{"compound": "4H-SiC", "system": "Se atom occupying a C lattice site (Se_C), 4H polytype, charge +1, spin 1/2, on the hexagonal site of C, about Cs symmetry, nucleus: C with 4 Si at 1.84 to 1.89 Å, 1.84 Å from the atom with the most spin", "method": "DD-PBE0 on HSE06 geometries", "isotropic ¹³C hyperfine coupling constant [MHz]": 49.4, "axial component b of the carbon-13 hyperfine tensor (A∥ = a + 2b) [MHz]": 0.86, "spin density integrated over the atom's Voronoi cell [electrons]": 0.028}
{"compound": "C", "space_group": "Fd-3m", "system": "Sb on C's site, charge 0, spin 1/2, about C3v symmetry, nucleus: C with 4 C at 1.52 to 1.57 Å, 2.58 Å from the atom with the most spin, mean of 3 alike", "method": "r²SCAN on HSE06 geometries", "remark": "the cell is far too small for this state; in a test radical the isotropic part was over 25% off the all-electron value", "isotropic ¹³C hyperfine coupling constant [MHz]": 32.1, "axial component b of the carbon-13 hyperfine tensor (A∥ = a + 2b) [MHz]": -0.16}